Calculated properties

Task: estimate the PBEsol on HSE06 geometries result for a vanadium substitutional on Si complexed with a Sc substitutional on Si in 4H-SiC (4H polytype, charge +1, spin 1/2, on the quasi-cubic site of Si and the quasi-cubic site of Si, about C1 symmetry, nucleus: Si with 4 C at 1.86 to 1.88 Å, 1.86 Å from the atom with the most spin, mean of 2 alike).
Answer: spin-up minus spin-down electron count in the atom's Voronoi cell 0.007 electrons

Q: What does r2SCAN+rVV10//rev-vdW-DF2 give for SiH3SiH2 on Si/Rh(211) at an Si precoverage of 3.7 atoms/nm² (1.07 nm² surface supercell) (remark: the same calculation in rev-vdW-DF2 missed its lab check on clean surfaces; a bond is so stretched that an adsorbate may be little more than its pieces; a pose with a barely broken bond is lower; an adsorbed state may be short-lived; the slab's lower magnetic state isn't used)?
A: The ΔE_f [SiH4(g)/H2(g) reference] is -2.82 eV.

Task: estimate the r2SCAN+rVV10//rev-vdW-DF2 result for the reaction SiI4* → SiI3* + I* on Ni/Si-terminated NiSi(010) (axes b < a < c) (remark: the same calculation in rev-vdW-DF2 missed its lab check; it probably has a faster way to split; an earlier saddle may be higher; a reactant or product has no intact minimum).
Answer: apparent activation energy relative to the gas-phase reactant -2.88 eV

Q: What does PW6B95-D3(BJ)//ωB97X-D3(BJ) give for the gas-phase oxidative addition Ru(dmbd)(CO)2 + CH3OH → RuH(CH3O)(dmbd)(CO)2 (dmbd: 2,3-dimethylbutadiene) (remark: the same calculation in ωB97M-V missed its lab check on transition metals' reaction enthalpies; a species has a lower, rearranged form)?
A: The ΔH_rxn at 298 K is 7.6 kJ/mol.

Task: estimate the r2SCAN+rVV10 result for the etch step (*Ge)SiH3 → *GeH + SiH2(g) (SiH2 leaving) on Ge(111), with one H on each top Ge atom (1.25 nm² cell) (remark: this method missed its lab check on barriers; a lower path may exist; no saddle was found).
Answer: E_a 3.15 eV

Q: What does ωB97M-V/SMD//B3LYP-D4 give for the aqueous cleavage of the Ti-N bond of Ti(NH2)3-NHTi(NH2)3 (a cluster model of a nitrogen-rich nitride of Ti) by HCl (3 additional explicit water molecules, 1 M preassociated etchant, direct pathway without adduct formation) (remark: this method missed its lab check; the metal has fewer neighbors than in many solids, so may react far more easily than its film; the metal may hold too few waters; ωB97M-V's barriers on metals are below measured ones; forms with a further bridge, which can be much lower, were left out)?
A: The Δ‡G at 25 °C (greatest increase from the reactants or any preceding local minimum) is 71.6 kJ/mol and the log10 of the pseudo-first-order Eyring rate constant per bond in s⁻¹ at 25 °C and 1 mol/L preassociated etchant is 0.3.

Q: What does rev-vdW-DF2 give for the reaction IrCp(CO)2* → IrCp(CO)* + CO* on Ir(111) precovered with 3.7 NH per nm² (1.61 nm² surface supercell) (remark: this method missed its lab check on clean surfaces' barriers; an adsorbate's ring lies on the surface, and has nearly left its metal; the layer has a lower arrangement that the search missed; the search may have missed a lower arrangement of the layer)?
A: The activation energy (E_a) relative to the adsorbed reactant state is 0.46 eV.

Q: What does HSE06 on r2SCAN geometries give for cubic BN (F-43m) with C/(C+B) = 3.12% (2.7×10²¹ cm⁻³) (neutral dopant in a 3m configuration, repeated periodically, cell clamped at the dopant-free r2SCAN lattice, SO coupling ignored) (remark: not checked against measurements; the valence band edge is ill-defined)?
A: The calculated mean energy of the in-gap dopant band (majority spin, VBM = 0) is 3.55 eV, the calculated onset of the in-gap majority-spin impurity band (VBM set to zero) is 3.22 eV, the calculated top of the spin-up (majority) in-gap impurity band, referenced to the valence band top is 3.67 eV, the proportion of majority-spin in-gap impurity band states occupied by electrons is 100 %, the fraction of the majority-spin in-gap impurity band localized on C is 46 % and the contribution from the neighbours of C to the impurity band in the band gap (majority spin) is 32 %.